MACE-MPA-0 (machine-learned potential) predicts that Nb4Se7S (P3m1) (remark: doubtful: it includes the strain energy of another functional's geometry) has an E_f of -0.84 eV per atom.

PBEsol predicts that AlGa3In4Zr8 (I4/mmm) has an E_f of -0.48 eV per atom.

MACE-MPA-0 (machine-learned potential) gives LaScRu2O6 (R3) an E_f of -2.15 eV per atom.

LDA predicts that CuMgScZn (F-43m) (remark: doubtful: it includes the strain energy of another functional's geometry) has an E_f of -0.26 eV per atom.

PBEsol+D3(BJ) gives Ba2Ge2AsP3 (C2) an E_f of -0.64 eV per atom.

MACE-MPA-0 (machine-learned potential) predicts that Sc3Rh2Al (P4/mmm) has an E_f of -0.83 eV per atom.

r²SCAN+D3(BJ) predicts that Pt2S6Sn (C2/m) has an E_f of -0.55 eV per atom.

r²SCAN gives Bi2O6Pb (P-31m) an E_f of -1.02 eV per atom.

r²SCAN+rVV10 predicts that GaAlS2Se (Cm) has an E_f of -1.01 eV per atom.

MACE-MPA-0 (machine-learned potential) gives Ir8Co (I4/mmm) an E_f of 0.01 eV per atom.

GAM gives ZnSnPAs (I212121) an E_f of -0.07 eV per atom.

PBEsol gives Mo6NbTaTi (Fmm2) an E_f of -0.09 eV per atom.

PET-MAD-S 1.6 (machine-learned potential) gives Cd2RaSb2 (P-3m1) an E_f of -0.59 eV per atom.

r²SCAN gives Ga2Y3Zn (P-3m1) an E_f of -0.60 eV per atom.

TM gives B8CrFeLa2 (Amm2) (remark: doubtful: it includes the strain energy of another functional's geometry) an E_f of -0.48 eV per atom.

SG4 predicts that Ta6W5Al (Immm) (remark: doubtful: it includes the strain energy of another functional's geometry) has an E_f of -0.10 eV per atom.

MACE-MPA-0 (machine-learned potential) predicts that AuCu2 (I4/mmm) has an E_f of -0.02 eV per atom.

LDA gives Ba8Rh2AsP (P-1) (remark: doubtful: it includes the strain energy of another functional's geometry) an E_f of -0.44 eV per atom.

SOGGA predicts that IrRhSi2Zn4 (P-6m2) (remark: doubtful: it includes the strain energy of another functional's geometry) has an E_f of -0.44 eV per atom.

r²SCAN gives La2Mn4Sn4Y (Immm) (remark: not the ground state) an E_f of -0.51 eV per atom.

BEEF-vdW predicts that In3Ir2Sc3 (P-62m) (remark: doubtful: it includes the strain energy of another functional's geometry) has an E_f of -0.62 eV per atom.

r²SCAN predicts that C5Ta4Zr (I4/mmm) has an E_f of -0.80 eV per atom.

SevenNet-l3i5 (machine-learned potential) gives AuNaPbSe2 (P2/c) an E_f of -0.60 eV per atom.

MS0 gives BiS6Sb3 (P2_1/m) (remark: doubtful: it includes the strain energy of another functional's geometry) an E_f of -0.22 eV per atom.